Computed values

formula; space group; theory; result
LuSc2InN; P4/mmm; PET-MAD-S 1.6 (machine-learned potential); "shear modulus (Hill average) 67.88 GPa; Young's modulus (Hill average) 164.5 GPa; elastic constant C11 167.8 GPa; elastic constant C12 66.30 GPa; elastic constant C13 52.05 GPa; elastic constant C33 179.1 GPa"
Li2GaAlO4; I-4; PBEsol; "shear modulus (Hill average) 49.32 GPa; Young's modulus (Hill average) 126.2 GPa; elastic constant C11 125.3 GPa; elastic constant C12 65.91 GPa; elastic constant C13 86.53 GPa"
Hg5S4Te; No. 119; Stillinger-Weber (force field); "shear modulus (Hill average) 20.14 GPa; Young's modulus (Hill average) 54.47 GPa; elastic constant C11 86.69 GPa; elastic constant C12 43.28 GPa; elastic constant C13 52.49 GPa; elastic constant C33 83.04 GPa"
Ag2GaAlO4; Pmma; PET-OMAD-S (machine-learned potential); "shear modulus (Hill average) 53.55 GPa; Young's modulus (Hill average) 144.1 GPa; Poisson's ratio (Hill average) 0.345; longitudinal speed of sound in a polycrystal 5.762 km/s; transverse speed of sound in a polycrystal 2.801 km/s; elastic Debye temperature 415.7 K"
Sc5AlN6; No. 47; PET-OMAD-S (machine-learned potential); "shear modulus (Hill average) 160.4 GPa; Young's modulus (Hill average) 381.6 GPa; Poisson's ratio (Hill average) 0.189; longitudinal speed of sound in a polycrystal 9.819 km/s; transverse speed of sound in a polycrystal 6.078 km/s; elastic Debye temperature 905.5 K"
AgCuF6; No. 149; PBEsol; "shear modulus (Hill average) 32.50 GPa; Young's modulus (Hill average) 84.22 GPa; elastic constant C11 93.64 GPa; elastic constant C12 43.19 GPa; elastic constant C13 58.37 GPa; elastic constant C33 125.5 GPa"
YAgSn2S4; No. 10; LDA; "shear modulus (Hill average) 28.97 GPa; Young's modulus (Hill average) 76.97 GPa; Poisson's ratio (Hill average) 0.329; longitudinal speed of sound in a polycrystal 4.584 km/s; transverse speed of sound in a polycrystal 2.317 km/s"
Sc6Sn2N; Fm-3m; PET-OMAD-S (machine-learned potential); "shear modulus (Hill average) 45.52 GPa; Young's modulus (Hill average) 115.2 GPa; elastic constant C11 128.1 GPa; elastic constant C12 58.42 GPa; elastic constant C44 54.43 GPa; Poisson's ratio (Hill average) 0.265"